DFT results

Crystal & Symmetry & Method & Result \\
\hline
K$_{2}$CoAgH$_{6}$ & P$\bar{3}$m1, No. 164 & r²SCAN & zz component of the K electric-field-gradient tensor in its principal axis system 2.48 ×10²¹ V/m²; EFG asymmetry (K) 0.00; magnitude of C$_{Q}$(K) 3.61 MHz; position of the highest-frequency peak in the potassium NQR spectrum 1.81 MHz; zz component of the Co electric-field-gradient tensor in its principal axis system 1.79 ×10²¹ V/m²; EFG asymmetry (Co) 0.00 \\
CsIn$_{2}$PuI$_{6}$ & P1, No. 1 & r2SCAN+U & zz component of the Cs electric-field-gradient tensor in its principal axis system 2.44 ×10²¹ V/m²; EFG asymmetry (Cs) 0.84; magnitude of C$_{Q}$(Cs) 0.202 MHz; position of the highest-frequency peak in the cesium NQR spectrum 0.040 MHz \\